Within PBE+D3(BJ), Sb$_{2}$Se$_{3}$ (space group Pnma) (-4.5% [001] uniaxial strain) is found to have a longest distance from Se to its first shell of neighbours of 2.783 Å and a mean transverse strain of 1.618 %.